* Cl-doped 2H-WS2 (P63/mmc, 6.25% of S sites substituted, 2.3×10²¹ cm⁻³), bulk vdW solid, neutral dopant array, undoped-host lattice parameters from r2SCAN+rVV10, site point group 3m, SOC off: r²SCAN on r²SCAN+rVV10 geometries (remark: not checked against measurements; another form is close in energy, and other methods may prefer it) energy of the conduction valley at 0.25 of the way from K to H relative to the band edge (undoped host) 0.168 eV, change on doping in the energy of the conduction valley at 0.25 of the way from K to H relative to the band edge 0.199 eV
* I-doped 2H-WS2 (P63/mmc, 6.25% of S sites substituted, 2.3×10²¹ cm⁻³), bulk layered host at its undoped r2SCAN+rVV10 lattice constants, regularly spaced neutral dopants, without spin-orbit effects: TASK on r²SCAN+rVV10 geometries (remark: not checked against measurements) energy of the conduction valley at 0.25 of the way from K to H relative to the band edge (undoped host) 0.022 eV, change on doping in the energy of the conduction valley at 0.25 of the way from K to H relative to the band edge 0.333 eV